Compound  System  Functional  Remark  Thermodynamic energy threshold E_thr at 0 K [eV]
gas-phase dissociative ionization e⁻ + CH2FCHF → CHF=CHF + H⁺ + 2 e⁻  parent molecule: 1,2-difluoroethyl radical  ωB97M-V//ωB97X-D3(BJ)  not checked against measurements  15.07